Formula & Symmetry & Method & Result \\
\hline
tetragonal RuRhPdPt & P4mm & r²SCAN & main component V$_{zz}$ of the EFG tensor at Ru -1.67 ×10²¹ V/m²; η$_{Q}$(Ru) 0.00; unsigned quadrupole coupling constant (QCC) of Ru 18.6 MHz; highest nuclear quadrupole resonance frequency of ruthenium 5.59 MHz; main component V$_{zz}$ of the EFG tensor at Rh -1.04 ×10²¹ V/m²; η$_{Q}$(Rh) 0.00 \\
La2Co2In & Cmmm & r²SCAN & main component V$_{zz}$ of the EFG tensor at La -6.61 ×10²¹ V/m²; η$_{Q}$(La) 0.41; unsigned quadrupole coupling constant (QCC) of La 32.9 MHz; highest nuclear quadrupole resonance frequency of lanthanum 6.93 MHz; main component V$_{zz}$ of the EFG tensor at Co -2.22 ×10²¹ V/m²; η$_{Q}$(Co) 0.41 \\
monoclinic Na$_{2}$ZnGeO$_{4}$ & Pc & r²SCAN & main component V$_{zz}$ of the EFG tensor at Zn 0.97 ×10²¹ V/m²; η$_{Q}$(Zn) 0.66; unsigned quadrupole coupling constant (QCC) of Zn 2.87 MHz; highest nuclear quadrupole resonance frequency of zinc 0.803 MHz; main component V$_{zz}$ of the EFG tensor at Ge -0.76 ×10²¹ V/m²; η$_{Q}$(Ge) 0.38 \\
triclinic C$_{28}$H$_{22}$Cl$_{2}$CuN$_{6}$O$_{2}$S$_{2}$ & P-1 & r2SCAN+rVV10 & main component V$_{zz}$ of the EFG tensor at Cu -4.54 ×10²¹ V/m²; η$_{Q}$(Cu) 0.22; unsigned quadrupole coupling constant (QCC) of Cu 24.2 MHz; highest nuclear quadrupole resonance frequency of copper 12.2 MHz; main component V$_{zz}$ of the EFG tensor at O -8.41 ×10²¹ V/m²; η$_{Q}$(O) 0.95 \\